Simulation summary

| compound | symmetry | case | method | remark | result |
|---|---|---|---|---|---|
| AlPS3 | C2/m | - | HLE16 | doubtful | harmonic average of the effective mass of holes over crystal directions 0.837 m_0 |
| YSbS3 | No. 11 | - | AK13 | - | harmonic average of the effective mass of holes over crystal directions 0.877 m_0 |
| CsK2F3 | P-3m1 | - | r2SCAN | doubtful | harmonic average of the effective mass of holes over crystal directions 4.025 m_0 |
| In2MnHgF6 | Fm-3m | - | HSE06 | - | harmonic average of the effective mass of holes over crystal directions 1.629 m_0; maximum local spin moment 2.718 μB |
| LiBeP | No. 129 | +1.5% uniaxial strain along [001], other dimensions held | LDA | - | harmonic average of the effective mass of holes over crystal directions 0.355 m_0 |
| Pb5CdS6 | No. 164 | - | GLLB-SC | - | harmonic average of the effective mass of holes over crystal directions 0.258 m_0 |
| HfGeO4 | No. 31 | - | PBEsol | - | harmonic average of the effective mass of holes over crystal directions 1.862 m_0 |
| Rb2AsBr5 | No. 107 | - | PBEsol | - | harmonic average of the effective mass of holes over crystal directions 1.927 m_0; VRH shear modulus G 6.32 GPa; Young's modulus (Voigt–Reuss–Hill average) 15.97 GPa; elastic stiffness constant C11 18.64 GPa; elastic stiffness constant C12 6.32 GPa; elastic stiffness constant C13 8.65 GPa |
| TlCdInI3Br3 | No. 1 | - | PBEsol | - | harmonic average of the effective mass of holes over crystal directions 0.917 m_0; VRH shear modulus G 5.76 GPa; Young's modulus (Voigt–Reuss–Hill average) 15.47 GPa; ω_max(Γ) of the simulation cell 163.6 cm-1; energy of mixing ΔE_mix (reference states: TlCdInBr6 and TlCdInI6, both in space group P312) 0.287 meV per atom; Poisson's ratio (Hill) 0.343 |
| NaScTe2 | No. 166 | - | PBEsol | - | harmonic average of the effective mass of holes over crystal directions 0.257 m_0; VRH shear modulus G 20.97 GPa; Young's modulus (Voigt–Reuss–Hill average) 52.51 GPa; elastic stiffness constant C11 72.12 GPa; elastic stiffness constant C12 19.96 GPa |
| CsNO3 | No. 155 | - | LDA | - | harmonic average of the effective mass of holes over crystal directions 3.311 m_0; elastic stiffness constant C11 30.33 GPa; elastic stiffness constant C12 18.83 GPa; elastic stiffness constant C13 17.97 GPa; elastic stiffness constant C33 17.21 GPa |
| Al3PAs2 | P3m1 | - | PBEsol | - | harmonic average of the effective mass of holes over crystal directions 0.272 m_0; VRH shear modulus G 41.65 GPa; Young's modulus (Voigt–Reuss–Hill average) 105.8 GPa; elastic stiffness constant C11 140.5 GPa; elastic stiffness constant C12 49.41 GPa |
| Ca2SeF2 | No. 139 | - | r2SCAN | - | harmonic average of the effective mass of holes over crystal directions 0.717 m_0 |
| K2PdH2 | No. 139 | - | r2SCAN | - | harmonic average of the effective mass of holes over crystal directions 1.125 m_0 |
| KBeSb | No. 187 | - | LDA (VWN) | - | harmonic average of the effective mass of holes over crystal directions 0.309 m_0 |
| Mg2Zn4SSe2Te3 | No. 6 | - | r2SCAN+D4 | doubtful | harmonic average of the effective mass of holes over crystal directions 0.338 m_0 |
| Ag2CdSiSTe3 | No. 8 | - | TM | - | harmonic average of the effective mass of holes over crystal directions 0.558 m_0 |
| SrRhO6I | No. 149 | - | mTASK | doubtful | harmonic average of the effective mass of holes over crystal directions 4.046 m_0 |
| CdAl2Te4 | P-42m | - | HLE16 | doubtful | harmonic average of the effective mass of holes over crystal directions 1.024 m_0 |
| Cs2SnCl4IBr | I4mm | - | r2SCAN | - | harmonic average of the effective mass of holes over crystal directions 1.206 m_0; ω_max(Γ) of the simulation cell 283.4 cm-1; energy of mixing ΔE_mix (reference states: Cs2SnCl4Br2 and Cs2SnCl4I2, both in space group I4/mmm) 3.173 meV per atom |
| CdGaAlSSe3 | No. 1 | - | r2SCAN | doubtful: two programs disagree under PBEsol | harmonic average of the effective mass of holes over crystal directions 0.591 m_0 |
| Rb2AuI | No. 160 | - | r2SCAN | doubtful | harmonic average of the effective mass of holes over crystal directions 4.275 m_0 |
| Na2ZnO2 | No. 139 | - | LDA | doubtful | harmonic average of the effective mass of holes over crystal directions 1.798 m_0 |
| Ba2SrPbSe4 | P2/m | - | LDA (VWN) | doubtful | harmonic average of the effective mass of holes over crystal directions 0.626 m_0 |